Calculated properties

At the r2SCAN + T-matrix and Boltzmann transport level, Re substituting for C (Re_C) in 3C-SiC (charge state +1, 2 unpaired electrons, off-center Re, free-carrier scattering neglected, defect concentration 1 × 10²⁰ cm⁻³) (remark: this method missed its lab check on dopants that give free carriers; the defect's scattering is probably a little low; leaves out scattering by the defect's spin or reorientation) shows a lattice thermal conductivity κL at 200 K of 162 W/m·K, a lattice thermal conductivity κL at 400 K of 117 W/m·K and a lattice thermal conductivity κL at 600 K of 92.0 W/m·K.